Calculated properties

We ran r²SCAN on Cu substituting for Zn in chalcopyrite ZnGeAs2 (space group I-42d) (25% Cu) and found that its cell parameter a is 5.636 Å, its average nearest-neighbor distance at the 4-coordinate dopant site is 2.358 Å and its volumetric strain based on volume per atom is -1.552 %.